Calculated properties

crystal, symmetry, theory, density [g/cm³], mean nearest-neighbour distance [Å], a-axis lattice constant [Å], lattice constant b [Å], lattice parameter c [Å], average of the 6 shortest interatomic distances from the Ag site [Å]
silver lithium manganese oxide (AgLiMn₂O₄), Pmm2, GGA-PBEsol, 5.594, 1.994, 2.969, 4.019, 7.182, 2.564